Simulation summary

Formula, System, Functional, Remark, Initial-state O 1s binding energy relative to the average for oxygen in the defect-free film [eV], Initial-state O 1s core-level binding energy shift relative to the same atom in the defect-free structure [eV]
amorphous InGaZnO4, "O atom (bonded to 1 In and 2 Ga; 2.60 Å from the defect) at interstitial H (charge -1; as a hydroxyl; nearest metals In at 2.4 Å, Zn at 2.5 Å, Ga at 2.6 Å, Zn at 2.9 Å and In at 3.0 Å)", r2SCAN meta-GGA, "not checked against measurements; a learned potential made the glass; the structure isn't a minimum in HSE06; it may ionize in a larger cell; metals trap two of the electrons, and in HSE06 such forms are almost never as stable as charge +1; without the cell's charged background, about 0.2 eV higher per unit of positive charge; with the core hole its sign may differ", -0.11, -0.11